When Pt₂ZrCa [P4/mmm, tetragonal] is calculated with r2SCAN meta-GGA, the platinum electric field gradient (Vzz) is -10.5 ×10²¹ V/m² and the ηQ(Pt) is 0.00.
We ran r2SCAN with HSE06 band edges on an aluminum-on-hafnium substitution in Hf₃SiO₈ [I-42m, tetragonal] (defect at 4d (0, 0.5, 0.25), synthesis conditions under which it forms most readily) and found that its formation energy (charge 0, Fermi level at VBM) is 1.97 eV and its formation energy (charge -1, Fermi level at VBM) is 2.93 eV.
When PtAgZn4 [C2/m] is calculated with r2SCAN meta-GGA, the platinum electric field gradient (Vzz) is 8.54 ×10²¹ V/m² and the ηQ(Pt) is 0.53.
We ran HSE06 hybrid DFT on Ba4CaSn3O12 [Im-3m] and found that its theoretical bandgap energy is 0.10 eV.
We ran HSE06 with spin–orbit coupling on electrons in potassium tetraperoxotantalate(V) [I-42m, tetragonal] and found that its S at carrier concentration 1e+18 cm⁻³ and T = 900 K is -780 μV K⁻¹, its S at carrier concentration 1e+19 cm⁻³ and T = 900 K is -582 μV K⁻¹, its S at carrier concentration 1e+20 cm⁻³ and T = 900 K is -385 μV K⁻¹ and its S at carrier concentration 1e+21 cm⁻³ and T = 900 K is -201 μV K⁻¹.
We ran r2SCAN+rVV10 on the 197Au Mössbauer spectrum of AuAg₂NaCl₈ [P2/m, monoclinic] and found that its gold quadrupole splitting Δ is -0.95 mm/s, its gold electric field gradient (Vzz) is -8.81 ×10²¹ V/m² and its ηQ(Au) is 0.28.
We ran r2SCAN meta-GGA on SnFe₂Sr₃O₉ [P-3m1, trigonal] and found that its magnetic ordering (Curie) temperature is 278 K, its spin-wave stiffness constant D is 45 meV Å² and its magnetic exchange stiffness (Aex) is 0.80 pJ/m.
We ran r2SCAN meta-GGA on the 193Ir Mössbauer spectrum of IrRuSi₂ [Cm, monoclinic] and found that its iridium quadrupole splitting Δ is 3.17 mm/s, its iridium electric field gradient (Vzz) is 18.0 ×10²¹ V/m² and its ηQ(Ir) is 0.97.
We ran HSE06 with spin–orbit coupling on electrons in ReP₃ [Pnma, orthorhombic] and found that its S at carrier concentration 1e+18 cm⁻³ and T = 600 K is -244 μV K⁻¹, its S at carrier concentration 1e+19 cm⁻³ and T = 600 K is -378 μV K⁻¹, its S at carrier concentration 1e+20 cm⁻³ and T = 600 K is -223 μV K⁻¹ and its S at carrier concentration 1e+21 cm⁻³ and T = 600 K is -121 μV K⁻¹.
When the In₂AsP (110)/Pb interface is calculated with r2SCAN with HSE06 band edges (remark: this method failed a lab check: a barrier's change between two contacts on one III–V crystal; this method failed a lab check: a barrier's change between two nitrides or other such compounds on Si or Ge), the n-type Schottky barrier is 0.16 eV.
We ran r2SCAN with spin–orbit coupling on holes in dodecacalcium hepta-aluminate [I-4, tetragonal] (remark: The holes are so heavy that they may hop rather than move in bands, which the calculation assumes) and found that its S at carrier concentration 1e+21 cm⁻³ and T = 900 K is 114 μV K⁻¹.
When holes in ZnTe [P63mc] is calculated with HSE06 with spin–orbit coupling, the S at carrier concentration 1e+18 cm⁻³ and T = 600 K is 539 μV K⁻¹, the S at carrier concentration 1e+19 cm⁻³ and T = 600 K is 343 μV K⁻¹, the S at carrier concentration 1e+20 cm⁻³ and T = 600 K is 161 μV K⁻¹ and the S at carrier concentration 1e+21 cm⁻³ and T = 600 K is 48 μV K⁻¹.